{"formula": "indium nitride", "sg": "F-43m, cubic", "xc": "MN15", "theoretical widest gap in the density of states around EF [eV]": 1.790, "theoretical HOMO-LUMO energy gap ΔEHL [eV]": 1.790, "observed": "band gap = 0.61 eV (zincblende, direct)"}
{"formula": "Sb2OSSe", "sg": "C2/m, monoclinic", "case": "freestanding sheet, 1 layer thick", "xc": "HSE06+D3", "avg. NN distance rNN [angstrom]": 2.291, "vertical height h between the lowest and highest atoms [angstrom]": 3.543, "lattice constant a [angstrom]": 4.082, "b-axis lattice constant [angstrom]": 10.31}
{"formula": "Fe2B", "sg": "I4/mcm", "case": "(100) surface, 10.0 Å film", "xc": "hybrid DFT (HSE06)", "D(E) averaged from about 0.2 eV below to about 0.2 eV above EF [states/eV per atom]": 0.238, "spin polarization around the Fermi energy [%]": -9.15, "maximum local spin moment [μ_B]": 2.954}
{"formula": "scheelite-type yttrium orthovanadate", "case": "Ge(V), 12.5% Ge substitution", "xc": "DFT (r2SCAN)", "theoretical widest gap in the density of states around EF [eV]": 3.013, "theoretical HOMO-LUMO energy gap ΔEHL [eV]": 0.000, "observed": "undoped YVO4 (I41/amd): band gap = 3.5 eV (host of activated phosphor)"}
{"formula": "Zr3Ni8Al", "sg": "Cm", "case": "neutral Ni vacancy (site 1 of 4), 36-atom cell, from the pure elements", "xc": "DFT-PBEsol", "E_f [eV]": 1.96}
{"formula": "Ti6MoWFe4", "sg": "I4/mmm, tetragonal", "xc": "DFT (r2SCAN)", "enthalpy of formation [eV per atom]": -0.11}
{"formula": "Sn2Te3", "sg": "C2/m, monoclinic", "xc": "DFT (LDA)", "D(E) averaged from about 0.4 eV below to about 0.4 eV above EF [states/eV per atom]": 0.514}
{"formula": "PdNiIn3", "sg": "P-3m1, trigonal", "case": "(10-10) face, 3.8 Å thick film", "xc": "hybrid DFT (HSE06)", "theoretical band gap [eV]": 0.00}
{"formula": "NaLuRuH6", "sg": "F-43m", "case": "neutral He interstitial, 36-atom cell", "xc": "DFT (r2SCAN)", "theoretical widest gap in the density of states around EF [eV]": 2.944, "theoretical HOMO-LUMO energy gap ΔEHL [eV]": 2.944}
{"formula": "Cd3Zn2S2Se3", "sg": "R3m", "case": "(11-20) surface, 4.1 Å film", "xc": "HSEsol", "EA [eV]": 3.45}
{"formula": "TiMo5PtAl", "sg": "Pmm2, orthorhombic", "case": "Ti(Al)^0, 32-atom host supercell, chemical potentials taken from the elemental phases", "xc": "DFT (r2SCAN)", "E_f [eV]": 0.46}
{"formula": "Ti2Ni3Si4", "sg": "P21/c, monoclinic", "case": "Hf(Ti), 1/8 substitution", "xc": "r²SCAN+SOC", "remark": "doubtful: it includes the strain energy of another functional's geometry", "energy of substitution [eV]": -0.15}
{"formula": "LaPdAgSn2", "sg": "P4/nmm, tetragonal", "case": "(100) face, 6.8 Å thick film", "xc": "r²SCAN+SOC", "theoretical band gap [eV]": 0.00}
{"formula": "Sr2CuO2ClBr", "sg": "I4mm, tetragonal", "case": "(100) face, 3.9 Å thick film", "xc": "hybrid DFT (HSE06)", "theoretical band gap [eV]": 0.00}
{"formula": "TiWCu", "case": "thin (100)-oriented layer, slab thickness of about 8 Å, indexed in the ordered cell, Cu atoms nearest the surface replaced with Ag", "xc": "hybrid DFT (HSE06)", "magnetization M [μB/atom]": 0.13}
{"formula": "BaSrZn2SiSn", "sg": "P3m1, trigonal", "xc": "optPBE-vdW", "theoretical band gap [eV]": 0.00}
{"formula": "Nb4Mo3Ru2", "sg": "P-3m1", "xc": "rVV10", "D(E) averaged from about 0.2 eV below to about 0.2 eV above EF [states/eV per atom]": 0.670}
{"formula": "SbVO4", "sg": "P21/c, monoclinic", "case": "(001) face, 5.2 Å thick film", "xc": "PBEsol+DMFT", "remark": "not the ground state", "largest lasting magnetic moment of any d shell in the paramagnetic regime [μ_B]": 0.062, "maximum instantaneous local moment of a d shell [μ_B]": 1.485}
{"formula": "pyrite-type tin dioxide", "sg": "Pa-3, cubic", "case": "Be(Sn), 1/16 substitution", "xc": "DFT (r2SCAN)", "net spin magnetization integrated over the cell [μ_B]": 2, "maximum local spin moment [μ_B]": 0.709}
{"formula": "Ta8Nb3", "sg": "C2/m, monoclinic", "case": "(100) face, 7.7 Å thick film", "xc": "HISS", "theoretical band gap [eV]": 0.00}
{"formula": "SrInSnH", "sg": "P3m1, trigonal", "xc": "DFT-PBEsol", "GH [GPa]": 27.67, "Hill-averaged Young's modulus [GPa]": 67.51, "elastic modulus C11 [GPa]": 101.1, "elastic modulus C12 [GPa]": 32.39, "elastic modulus C13 [GPa]": 19.75, "elastic modulus C33 [GPa]": 46.42}
{"formula": "Ta2IrAl3", "sg": "P63/mmc, hexagonal", "case": "(10-10) face, 8.9 Å thick film", "xc": "HSEsol+SOC", "remark": "doubtful: it includes the strain energy of another functional's geometry", "surface energy γ [J/m2]": 2.12}
{"formula": "HfWN", "sg": "P3m1, trigonal", "case": "(11-20) face, 7.8 Å thick film", "xc": "MS1", "remark": "doubtful: it includes the strain energy of another functional's geometry", "surface energy γ [J/m2]": 2.41}
{"formula": "ZrPtGa2", "sg": "Pnma", "xc": "DFT-PBEsol", "D(E) averaged from about 0.4 eV below to about 0.4 eV above EF [states/eV per atom]": 0.255}
{"formula": "SrMgZn2", "sg": "R-3m, rhombohedral", "case": "(11-20) face, 4.6 Å thick film", "xc": "DFT-PBEsol", "D(E) averaged from about 0.2 eV below to about 0.2 eV above EF [states/eV per atom]": 0.920}
{"formula": "CaCuBN", "sg": "P4/nmm, tetragonal", "case": "Pb(Ca), 1/8 substitution", "xc": "rev-vdW-DF2", "D(E) averaged from about 0.4 eV below to about 0.4 eV above EF [states/eV per atom]": 0.261}
{"formula": "molybdenum diphosphide", "sg": "Cmc21, orthorhombic", "case": "Ag(Mo), 8.33% Ag substitution", "xc": "HISS", "D(E) averaged from about 0.4 eV below to about 0.4 eV above EF [states/eV per atom]": 0.100}
{"formula": "Co2Hf3Ge4", "sg": "C2/m", "case": "(010) surface, 6.0 Å film", "xc": "DFT (LDA)", "WF [eV]": 4.46}
{"formula": "W2Pt4Ni3", "sg": "C2/m", "xc": "hybrid DFT (HSE06)", "D(E) averaged from about 0.4 eV below to about 0.4 eV above EF [states/eV per atom]": 0.339}
{"formula": "CuAg3Pb2Te6", "sg": "P1, triclinic", "xc": "hybrid DFT (HSE06)", "theoretical band gap [eV]": 0.00}
{"formula": "InGaAl2O6", "sg": "C2/c, monoclinic", "xc": "WC", "theoretical band gap [eV]": 1.85}
{"formula": "NbRh2Cu", "sg": "P4/mmm, tetragonal", "case": "Pd(Cu), 1/8 substitution", "xc": "hybrid DFT (HSE06)", "D(E) averaged from about 0.4 eV below to about 0.4 eV above EF [states/eV per atom]": 0.170}